DFT results

Calculations on W2S3Se [P3m1] with rev-vdW-DF2 yield a computed energy band gap of 0.8 eV.
Calculations on WC-type TaN with LDA yield a density of states within about 0.4 eV of the Fermi energy of 0.063 states/eV per atom.